Calculated properties

CF2/a-SiO2 (4.1 F nm⁻²), non-dissociative adsorption, θ = 0.69 nm⁻² / ωB97M-V//r²SCAN+rVV10 (remark: not checked against measurements; one small patch, and a learned potential made the glass; the surface is metastable, as it has a lower form; at best metastable, as a reacted form is lower in r2SCAN+rVV10) / adsorption energy (negative if bound) -0.31 eV
Si(100)-(2×1) with one F on each dimer atom and adsorbed H2S, non-dissociative adsorption, θ = 0.85 nm⁻² / HSE06-D3//r²SCAN+rVV10 (remark: not checked against measurements) / adsorption energy (negative if bound) -0.31 eV